We ran rev-vdW-DF2 on the N_Ru defect 3.0 Å below the Ru(10$\bar{1}$0) surface (structural relaxation displaces nitrogen from the site) (remark: this method missed its lab check on pure metals) and found that its substitution energy of N for Ru (N referenced to gas-phase NH$_{3}$ minus 3/2 H$_{2}$, Ru to solid Ru) is 3.99 eV and its seg. energy (ref. like site at depth 4.6 Å, negative favors this site) is -0.05 eV.
We ran transition-state theory on r²SCAN+rVV10 on H2 adsorbed on a full inhibitor layer of pivalic acid (bound by tBuCOOH → C5H9O2* + ½ H2; 3.4 per nm²) on clean copper (111) surface (1.48 nm² supercell) (remark: this method missed its lab check on layers' densities and losses) and found that its Arrhenius activation energy E$_{a}$,des for desorption of the intact molecule, T = 250 °C is 0.14 eV, its base-10 logarithm of the Arrhenius A factor for non-dissociative desorption in s⁻¹ at 250 °C is 14.4, its log10(k$_{des}$/s⁻¹) for molecular desorption at 150 °C is 12.6 and its log10(k$_{des}$/s⁻¹) for molecular desorption at 250 °C is 13.0.